Computed values

F on O's site in a stack of monoclinic HfO2(001) between TiN(111) electrodes, 2.2 Å from the electrode's outer plane at interface 1, at a site bonded to 2 Hf + 1 Ti, 6.3×10¹³ per cm²
functional: DFT (PBEsol)
remark: one site in one model; the oxide holds a little charge at the Fermi level; only its sign was checked against measurements
shift in electron barrier height (positive if the EWF increases): -0.06 eV